Simulation summary

Compound & Case & Theory & Remark & hop length d over the migration barrier [Å] & Maximum displacement of any glass atom between the initial and final states of the hop [Å] & Single-jump E$_a$ from the less stable side (coarser settings) [eV] & E$_m$ of that single hop from its lower-energy site (coarser settings) [eV] \\
\hline
amorphous HfO2 & one Ne atom, at one cell's bottleneck, centred 1.31 Å from the nearest atom of the undisturbed glass, closest contact Ne to O 2.22 Å & r2SCAN+rVV10 & a learned potential made the glass; bonds of the glass change; the gas only turns or shifts at the saddle; a lower path may be missing & 0.6 & 2.3 & 0.64 & 0.80 \\
Si$_{32}$C$_{16}$O$_{48}$H$_{32}$ model of organosilicate glass (SiCOH) in which one bridge in four is CH$_2$ & one HF molecule, one amorphous cell, at the diffusion path's bottleneck, nearest atom 2.26 Å from its center in the gas-free matrix, minimum penetrant–matrix distance H–H 1.99 Å & r2SCAN+rVV10 & the glass is a bond-switching model & 3.2 & 0.5 & 0.18 & 0.25 \\
amorphous fluorinated silicon oxide (SiOF) with 7 at.% fluorine (simulation cell Si$_{36}$F$_8$O$_{68}$) & one Ne atom, at the migration bottleneck of one glass model, inside a ring with 11 Si and 11 O members, centred 2.17 Å from the nearest atom before gas insertion, tightest contact 2.53 Å from guest Ne to host O & r2SCAN+rVV10 & the glass is a bond-switching model & 6.2 & 0.2 & 0.25 & 0.31 \\
BPSG oxide with atomic ratios B/Si = 3/14 and P/Si = 2/14 (simulation cell Si$_{28}$B$_6$P$_4$O$_{75}$) & one CO2 molecule, bottleneck in one cell, ring of 8 Si + 1 B + 2 P + 11 O, center 1.85 Å from the closest atom of the pristine glass, closest contact d(C–O) = 2.52 Å & r2SCAN+rVV10 & the glass is a bond-switching model & 3.3 & 0.2 & 0.32 & 0.44 \\
a-Si$_4$O$_5$N$_2$ & one He atom, passing through a ring of 8 Si, 3 N and 5 O at one periodic cell's bottleneck, centred 1.98 Å from the nearest atom of the undisturbed structure, closest contact 2.21 Å between He of the gas and O of the glass & r2SCAN+rVV10 & a learned potential made the glass & 7.8 & 0.0 & 0.46 & 0.48 \\
phosphosilicate glass with one P to eight Si (modelled as Si32P4O74) & one He atom, at one cell's bottleneck, in a ring of 6 Si and 6 O atoms, centred 2.11 Å from the nearest atom of the undisturbed glass, closest contact He to O 2.29 Å & r2SCAN+rVV10 & the glass is a bond-switching model & 4.1 & 0.2 & 0.10 & 0.23 \\
a-SiO$_2$ & one HF molecule, at the migration bottleneck of one glass model, inside a ring with 8 Si and 8 O members, centred 2.17 Å from the nearest atom before gas insertion, tightest contact 1.58 Å from guest H to host O & r2SCAN+rVV10 & a learned potential made the glass & 3.6 & 0.1 & 0.25 & 0.33 \\
amorphous carbon-doped silicon oxide (SiCOH) with a methyl/Si molar ratio of unity (represented by Si$_{22}$C$_{22}$O$_{33}$H$_{66}$) & one CH4 molecule, one amorphous cell, at the diffusion path's bottleneck, nearest atom 1.67 Å from its center in the gas-free matrix, minimum penetrant–matrix distance H–H 2.10 Å & r2SCAN+rVV10 & the glass is a bond-switching model & 1.7 & 1.2 & 0.12 & 0.17 \\
a-SiBCN containing 8 at.% H (Si$_{28}$B$_{24}$N$_{54}$C$_8$H$_{10}$ cell) & one He atom, bottleneck in one cell, ring of 5 Si + 2 B + 7 N, center 1.64 Å from the closest atom of the pristine glass, closest contact d(He–H) = 1.75 Å & r2SCAN+rVV10 & the glass is a bond-switching model & 6.1 & 0.0 & 0.30 & 0.31 \\
methylated silica glass (SiCOH) with three Si atoms per methyl group (simulation cell Si$_{30}$C$_{10}$O$_{55}$H$_{30}$) & one He atom, one amorphous cell, at the diffusion path's bottleneck, nearest atom 2.08 Å from its center in the gas-free matrix, minimum penetrant–matrix distance He–H 2.19 Å & r2SCAN+rVV10 & the glass is a bond-switching model & 5.3 & 0.2 & 0.05 & 0.07 \\
amorphous GeS2 & one H2 molecule, at one cell's bottleneck, in a ring of 9 Ge and 9 S atoms, centred 2.64 Å from the nearest atom of the undisturbed glass, closest contact H to S 2.81 Å & r2SCAN+rVV10 & a learned potential made the glass; one of the path's saddles is unconfirmed, so the barrier may be too low & 3.1 & 0.2 & 0.07 & 0.19 \\
C$_{96}$H$_{54}$ model of a-C:H at 36 at% H & one triplet O2 molecule, one amorphous cell, at the diffusion path's bottleneck, nearest atom 1.8 Å from its center in the gas-free matrix, minimum penetrant–matrix distance O–H 1.86 Å & r2SCAN+rVV10 & the glass is a bond-switching model; the search can miss sites where the gas takes an electron or reacts; another electronic state may be lower; a lower path may be missing & 4.9 & 0.7 & 0.67 & 0.70 \\
a-HfSiO$_4$ & one Ne atom, passing through a ring of 3 Hf, 2 Si and 5 O at one periodic cell's bottleneck, centred 2.01 Å from the nearest atom of the undisturbed structure, closest contact 2.39 Å between Ne of the gas and O of the glass & r2SCAN+rVV10 & a learned potential made the glass & 5.4 & 0.2 & 0.59 & 0.85 \\
amorphous carbon-doped silicon oxide (SiCOH) with a methyl/Si molar ratio of two thirds (represented by Si$_{27}$C$_{18}$O$_{45}$H$_{54}$) & one triplet O2 molecule, one amorphous cell, at the diffusion path's bottleneck, nearest atom 1.9 Å from its center in the gas-free matrix, minimum penetrant–matrix distance O–H 2.31 Å & r2SCAN+rVV10 & the glass is a bond-switching model; the search can miss sites where the gas takes an electron or reacts; the gas only turns or shifts at the saddle; the top is approximate, as no saddle converged & 0.4 & 0.5 & 0.18 & 0.21 \\
Si$_{36}$O$_{75}$H$_6$ model of amorphous SiO$_2$ with a 1:6 OH-to-Si ratio & one CH4 molecule, in the ring of 10 Si and 10 O atoms forming one cell's bottleneck, centred 0.72 Å from the nearest atom of the undisturbed network, closest approach 1.77 Å (H to H) & r2SCAN+rVV10 & the glass is a bond-switching model & 7.1 & 0.3 & 1.95 & 2.19 \\
borosilicate glass with an atomic ratio B:Si = 4:15 (modeled as Si$_{30}$B$_8$O$_{72}$) & one H2 molecule, at the migration bottleneck of one glass model, inside a ring with 8 Si and 8 O members, centred 2.09 Å from the nearest atom before gas insertion, tightest contact 2.41 Å from guest H to host O & r2SCAN+rVV10 & the glass is a bond-switching model & 6.3 & 0.2 & 0.31 & 0.40 \\
amorphous Si2N2O & one H2O molecule, at one cell's bottleneck, in a ring of 6 Si, 3 N and 3 O atoms, centred 1.4 Å from the nearest atom of the undisturbed glass, closest contact H to O 1.47 Å & r2SCAN+rVV10 & a learned potential made the glass; for the intact gas, which may also react with the glass & 6.6 & 0.4 & 4.16 & 5.00 \\
a-Nb$_2$O$_5$ & one H2 molecule, at the migration bottleneck of one glass model, inside a ring with 6 Nb and 6 O members, centred 2.01 Å from the nearest atom before gas insertion, tightest contact 2.27 Å from guest H to host O & r2SCAN+rVV10 & a learned potential made the glass; bonds of the glass change & 3.7 & 0.6 & 0.12 & 0.28 \\
a-TiO$_2$ & one H2 molecule, at the migration bottleneck of one glass model, inside a ring with 5 Ti and 5 O members, centred 1.83 Å from the nearest atom before gas insertion, tightest contact 1.97 Å from guest H to host O & r2SCAN+rVV10 & a learned potential made the glass; for the intact gas, which may also react with the glass & 2.6 & 0.6 & 0.08 & 1.25 \\
Si$_{44}$N$_{62}$H$_{26}$ supercell representing amorphous SiN:H with 20 at% H & one HF molecule, at the migration bottleneck of one glass model, inside a ring with 9 Si and 9 N members, centred 1.58 Å from the nearest atom before gas insertion, tightest contact 1.40 Å from guest H to host N & r2SCAN+rVV10 & the glass is a bond-switching model; for the intact gas, which may also react with the glass & 3.7 & 1.2 & 0.12 & 0.52 \\
a-Ta$_2$O$_5$ & one He atom, at the migration bottleneck of one glass model, inside a ring with 5 Ta and 5 O members, centred 1.8 Å from the nearest atom before gas insertion, tightest contact 2.06 Å from guest He to host O & r2SCAN+rVV10 & a learned potential made the glass; the barrier is only a lower bound for its path & 3.1 & 0.3 & 0.07 & 0.57 \\
amorphous SiC:H dielectric whose H atomic fraction is 42% (represented by Si$_{40}$C$_{44}$H$_{60}$) & one H2O molecule, one amorphous cell, at the diffusion path's bottleneck, nearest atom 1.56 Å from its center in the gas-free matrix, minimum penetrant–matrix distance H–H 1.37 Å & r2SCAN+rVV10 & the glass is a bond-switching model & 3.6 & 0.7 & 0.85 & 0.92 \\
amorphous Si3N4 & one He atom, at one cell's bottleneck, in a ring of 4 Si and 4 N atoms, centred 1.85 Å from the nearest atom of the undisturbed glass, closest contact He to N 2.02 Å & r2SCAN+rVV10 & a learned potential made the glass & 6.4 & 0.1 & 1.21 & 2.25 \\
amorphous SiCN:H with a hydrogen content of 21 at.% (simulation cell Si$_{46}$N$_{32}$C$_{26}$H$_{28}$) & one triplet O2 molecule, bottleneck in one cell, ring of 9 Si + 4 C + 5 N, center 1.37 Å from the closest atom of the pristine glass, closest contact d(O–H) = 1.74 Å & r2SCAN+rVV10 & the glass is a bond-switching model; the search can miss sites where the gas takes an electron or reacts; for the intact gas, which may also react with the glass; another electronic state may be lower & 5.9 & 0.3 & 1.32 & 1.89 \\